First-principles data

optB88-vdW on rev-vdW-DF2 geometries predicts that an ordered monolayer of the thiol C11H22S (R-SH → RS* + H*, R = undec-10-enyl, H* on a surface anion) on (-111) face of bare monoclinic HfO2 (remark: this kind of calculation missed its lab check; at one density or more, protons moved, so the layer isn't quite the equation's product) has a coverage Γ with the lowest energy per adsorbed molecule (2.29 or 4.58) of 2.29 molecules/nm².
optB88-vdW on rev-vdW-DF2 geometries predicts that an ordered monolayer of the thiol C12H23F3S (R-SH → RS* + ½ H2, R = 12,12,12-trifluorododecyl) on unmodified copper (100) (remark: this kind of calculation missed its lab check; without the metal adatoms that real thiolates bind) has a surface coverage that minimizes the energy per molecule (out of 3.16, 3.94 and 4.51) of 3.94 molecules/nm².
optB88-vdW on rev-vdW-DF2 geometries gives an ordered monolayer of the alcohol C8H18O (R-OH → RO* + H*, R = octyl, H* on a surface anion) on bare monoclinic WO3(001) (remark: this kind of calculation missed its lab check; at one density or more, protons moved, so the layer isn't quite the equation's product) a coverage Γ with the lowest energy per adsorbed molecule (1.84 or 3.69) of 3.69 molecules/nm².
BEEF-vdW on rev-vdW-DF2 geometries gives an ordered monolayer of the amine C8H19N (R-NH2 → RNH2*, R = octyl) on bare (0001) surface of α-Al2O3 (remark: this kind of calculation missed its lab check) a surface coverage that minimizes the energy per molecule (out of 2.56, 3.41 and 5.11) of 2.56 molecules/nm².
BEEF-vdW on rev-vdW-DF2 geometries gives an ordered monolayer of the phosphonic acid C2H7O3P (R-PO(OH)2 → RPO3H* + ½ H2, R = ethyl) on bare Mo(110) (remark: this kind of calculation missed its lab check) a surface coverage that minimizes the energy per molecule (out of 3.58, 4.09 and 4.77) of 4.77 molecules/nm².
r2SCAN+rVV10 on rev-vdW-DF2 geometries predicts that an ordered monolayer of the alkyne C14H26 (R-C≡CH → RCC* + ½ H2, R = dodecyl) on clean (100) facet of TiN (remark: this kind of calculation missed its lab check) has a surface coverage that minimizes the energy per molecule (out of 3.2, 3.74 and 4.48) of 3.20 molecules/nm².
optB88-vdW on rev-vdW-DF2 geometries gives an ordered monolayer of the amine C4H11N (R-NH2 → RNH2*, R = butyl) on bare W(110) (remark: this kind of calculation missed its lab check) a surface coverage that minimizes the energy per molecule (out of 3.54, 4.04 and 4.72) of 3.54 molecules/nm².
rev-vdW-DF2 predicts that an ordered monolayer of the alcohol C4H10O (R-OH → RO* + H*, R = butyl, H* on a surface anion) on bare Cu2O(111) (remark: this kind of calculation missed its lab check; a non-stoichiometric surface may be more stable; at one density or more, not every molecule is bonded to the surface; at one density or more, protons moved, so the layer isn't quite the equation's product; at one density or more, includes a rearrangement of the surface) has a coverage Γ with the lowest energy per adsorbed molecule (3.23 or 4.84) of 3.23 molecules/nm².